Task: estimate the r²SCAN result for AuBe5-type HfNi5.
Answer: formation energy -0.32 eV atom⁻¹

Q: What does GGA-PBEsol give for Zr2Ni3Si4 [Cmce]?
A: The formation energy is -0.89 eV atom⁻¹.

Q: What does r²SCAN give for Tm2Rh3Ge5 [C2/c, no. 15]?
A: The formation energy is -0.80 eV atom⁻¹.

Q: What does r²SCAN give for Hf2Rh6H [Fm-3m]?
A: The formation energy is -0.75 eV atom⁻¹.

Q: What does r²SCAN+rVV10 give for scandium zirconate (Sc4Zr3O12) [P-1, no. 2]?
A: The formation energy is -3.84 eV atom⁻¹.

Task: estimate the r²SCANh result for BaSr7Nb16O32 [Cm, no. 8].
Answer: formation energy -2.90 eV atom⁻¹

Q: What does r²SCAN give for PbMgO3 [R3c, no. 161]?
A: The formation energy is -1.79 eV atom⁻¹.

Q: What does r²SCAN give for HgHf4N3 [P63/mmc, no. 194]?
A: The formation energy is -1.47 eV atom⁻¹.

Q: What does r²SCAN give for BaPd3Cu2 [P6/mmm, no. 191]?
A: The formation energy is -0.38 eV atom⁻¹.

Task: estimate the r²SCAN result for HfNbGaC [P63mc, no. 186].
Answer: formation energy -0.74 eV atom⁻¹

Q: What does r²SCAN+rVV10 give for C6O3N6 [P63/m, no. 176]?
A: The formation energy is -0.19 eV atom⁻¹.

Q: What does r²SCAN give for CaSb4O8 [P-1, no. 2]?
A: The formation energy is -1.50 eV atom⁻¹.